Simulation summary

HSE run on intermetallic Ta2CrAg [P4/mmm, No. 123] (remark: doubtful: it includes the strain energy of another functional's geometry) finished: energy of formation = 0.42 eV/atom
BEEF-vdW run on vanadium zirconium carbide VZr5C6 [C2/m, No. 12] (remark: doubtful: it includes the strain energy of another functional's geometry) finished: energy of formation = -0.77 eV/atom
MACE-MPA-0 (machine-learned potential) run on nickel silicide Ni4Si [P4/nmm, No. 129] finished: energy of formation = -0.21 eV/atom
GGA-PBEsol run on K2CaCl4 [I4/mmm] finished: energy of formation = -2.18 eV/atom
DFT-LDA run on C18H16S2 [P21/c] (remark: doubtful: it includes the strain energy of another functional's geometry) finished: energy of formation = -0.09 eV/atom
PET-OMat-S (machine-learned potential) run on titanium cobalt platinum silicide Ti2CoPtSi2 [R3m, No. 160] finished: energy of formation = -0.51 eV/atom
r²SCAN run on intermetallic Pt3Co2 [Cmmm, No. 65] finished: energy of formation = -0.11 eV/atom
rMS-RPBEl run on VMoCr2C2 [Pm] finished: energy of formation = -0.14 eV/atom
BEEF-vdW run on IrCo2AgAl4 [C2] (remark: doubtful: it includes the strain energy of another functional's geometry) finished: energy of formation = -0.45 eV/atom
SCAN run on Ba2GeO4 [P21/c] (remark: doubtful: it includes the strain energy of another functional's geometry) finished: energy of formation = -2.76 eV/atom
vdW-DF-cx run on yttrium cobalt chromium oxide Y2CoCrO6 [R-3, No. 148] (remark: doubtful: it includes the strain energy of another functional's geometry) finished: energy of formation = -2.72 eV/atom
TPSS run on intermetallic Ti4PtAl5 [P4/mmm, No. 123] (remark: doubtful: it includes the strain energy of another functional's geometry) finished: energy of formation = -0.53 eV/atom
r²SCAN run on yttrium nickel aluminum germanide Y2Ni3AlGe4 [P-4m2, No. 115] finished: energy of formation = -0.70 eV/atom
GGA-PBEsol run on hexagonal Mn3Sn [P63/mmc] finished: energy of formation = 0.11 eV/atom
HSE run on Ag2CaGeS2Se2 [Fmm2, No. 42] finished: energy of formation = -0.75 eV/atom
PET-MAD-S 1.6 (machine-learned potential) run on NaKMg2BiSb [Aem2] finished: energy of formation = -0.64 eV/atom